Crystal, Symmetry, Case, Theory, Remark, Result
Li₂TaVO₆, R3, (112̄0) surface plane, band alignment in G0W0 (on r²SCAN's bands), about 0.4 eV less on a face of like energy; a learned potential puts a cut that couldn't be used 0.21 J/m² lower, E_vac − E_VBM at the G0W0 level 8.99 eV; G0W0 electron affinity of the most stable surface 4.85 eV
La₂Te₂S, Cmc2₁, -, HSE06 hybrid DFT, -, calculated energy gap 1.86 eV
KInO₂, Pbca, -, r2SCAN meta-GGA, -, magnetic moment per atom 0.00 μB/atom
In₄Sn₃O₁₂, P1̄, -, "a calculation of effective masses (r²SCAN on HSE06's structure, without spin-orbit coupling)", -, vertical energy spacing from the valence band edge to the next band below 0.09 eV